DFT results

Task: estimate the GGA-PBE result for ordered Ta1.5Nb0.5O5 (Pm) (+1.5% shear, axes [100] and [010]).
Answer: average electron effective mass 0.66 m_e

In experiments on unstrained TiO2 (anatase, I41/amd), the electron mass is 1 m_e (smallest effective mass, slightly oxygen-deficient).
Task: estimate the DFT-LDA result for TiO2 (Fm-3m) (on the lattice of HfO2).
Answer: average electron effective mass 0.81 m_e

Task: estimate the revPBE result for TiSiO4 (C2).
Answer: average electron effective mass 2.57 m_e

Task: estimate the r2SCAN+rVV10 result for ordered GaSe0.5S0.5 (P-6m2) (-3.6% isotropic strain within the (0001) plane) (remark: doubtful: two programs disagree under rev-vdW-DF2).
Answer: average electron effective mass 0.45 m_e

Task: estimate the r2SCAN meta-GGA result for SrAlSnH (strontium aluminum tin hydride) (P3m1).
Answer: average electron effective mass 0.28 m_e

Q: What does DFT-LDA give for WSeS (P-6m2) (+1.2% isotropic strain within the (0001) plane)?
A: The average electron effective mass is 0.61 m_e.

Q: What does TPSS give for ordered Ga0.6Al0.4N (I-4m2)?
A: The average electron effective mass is 0.21 m_e.

Q: What does GGA-PBE give for Ti3Pt3Ge2Si (I-4m2) (remark: doubtful)?
A: The average electron effective mass is 0.56 m_e.

Task: estimate the GLLB-SC result for Hf3S4Se2 (P3m1).
Answer: average electron effective mass 0.58 m_e

Task: estimate the GGA-PBE result for TlInClBr (P4mm) (remark: doubtful).
Answer: average electron effective mass 0.17 m_e

Q: What does GFN1-xTB (tight binding) give for GeC (R-3m) (external pressure of 6 GPa) (remark: doubtful: it relaxed to a cell whose proportions differ from the given one's by over 8%)?
A: The average electron effective mass is 0.35 m_e.

Q: What does r2SCAN meta-GGA give for PbMg5S3Se3 (Cm) (external pressure of 8 GPa)?
A: The average electron effective mass is 1.03 m_e.

Task: estimate the GGA-PBE result for KLiNb2O6 (potassium lithium niobium oxide) (R3).
Answer: average electron effective mass 1.09 m_e

Q: What does PBE+D3(BJ) give for 2H-WSe2 (+1% biaxial strain in (0001), no Poisson relaxation)?
A: The average electron effective mass is 0.48 m_e.

Task: estimate the r2SCAN meta-GGA result for CaBaHfZrO6 (Pm).
Answer: average electron effective mass 0.66 m_e

Q: What does SCAN give for Hf2Si2SO7 (Cm)?
A: The average electron effective mass is 1.60 m_e.

Task: estimate the BLYP result for LiLaTi2O6 (lithium lanthanum titanium oxide) (I-42m) (remark: doubtful).
Answer: average electron effective mass 0.76 m_e

Task: estimate the TPSS result for Zn3SeTe2 (Imm2).
Answer: average electron effective mass 0.10 m_e

Task: estimate the GGA-PBEsol result for CsCdP3O6 (R3).
Answer: average electron effective mass 0.89 m_e

Task: estimate the optB86b-vdW result for AuHO (Aem2) (-0.8% isotropic strain within the (100) plane) (remark: doubtful: the gap is so narrow that the bands may be inverted).
Answer: average electron effective mass 0.69 m_e

Task: estimate the PBE+D3(BJ) result for Mo2SSe2Te (P21/m) (-1.2% isotropic strain within the (001) plane) (remark: doubtful).
Answer: average electron effective mass 0.57 m_e

Task: estimate the r2SCAN meta-GGA result for Ba2ZrPbO6 (Fm-3m) (+1.5% biaxial strain in the (111) plane, other dimensions held).
Answer: average electron effective mass 0.37 m_e

When SiO2 (amorphous) is measured, the electron mass is 0.5 m_e (film, tunnelling effective mass, thermally grown thin oxide, Fowler-Nordheim tunnelling).
Q: What does r2SCAN+rVV10 give for β-quartz SiO2 (-0.8% isotropic strain within the (0001) plane)?
A: The average electron effective mass is 0.52 m_e.

Task: estimate the GGA-PBEsol result for Sc3YGa2N6 (scandium yttrium gallium nitride) (Cm).
Answer: average electron effective mass 0.30 m_e

Q: What does GGA-PBE give for SrPbY4O8 (strontium lead yttrium oxide) (Amm2)?
A: The average electron effective mass is 0.83 m_e.

Task: estimate the GGA-PBE result for Sn3N4 (tin nitride) (P31c).
Answer: average electron effective mass 0.10 m_e

Task: estimate the LAK result for In3GaP4 (R3m) (-2.4% biaxial strain in the (0001) plane).
Answer: average electron effective mass 0.15 m_e

Q: What does PBE+D3(BJ) give for KLiH2S2 (P-4m2) (at 4 GPa)?
A: The average electron effective mass is 0.47 m_e.

Q: What does GGA-PBEsol give for CdHgZn2Se4 (cadmium mercury zinc selenide) (P3m1) (remark: doubtful: the gap is so narrow that the bands may be inverted)?
A: The average electron effective mass is 0.04 m_e.

Task: estimate the GLLB-SC result for a 2D form of MgSnS2 (magnesium tin sulfide) (ε_xx = +4%, other strain components zero, x ∥ shortest lattice vector).
Answer: average electron effective mass 0.33 m_e

Q: What does GGA-PBE give for YLuSi2O7 (C2) (uniaxial [001] strain of +1%)?
A: The average electron effective mass is 0.48 m_e.

Task: estimate the GGA-PBE result for ScInGa2O6 (scandium indium gallium oxide) (P3m1) (+1% isotropic strain within the (0001) plane).
Answer: average electron effective mass 0.23 m_e